Computed values

crystal; system; functional; remark; result
non-crystalline In–Ga–Zn oxide with [In]:[Ga]:[Zn] = 4:2:3; "O atom (bonded to 2 In and 1 Ga; 2.60 Å from the defect) at interstitial H (charge +1; as a hydroxyl; nearest metals Zn at 2.4 Å, In at 2.4 Å, In at 2.7 Å, In at 2.8 Å and In at 3.0 Å)"; HSE06 on r2SCAN geometries; "such values missed their lab check; a learned potential made the glass"; quadrupole coupling C_Q of ¹⁷O 4.17 MHz
gas-phase dissociation MoO2EtCl⁺ → Mo(O)EtCl + O⁺; -; ωB97M-V//ωB97X-D3(BJ); "not checked against measurements; a ground state's spin is unsure"; dissociation energy at 0 K 10.04 eV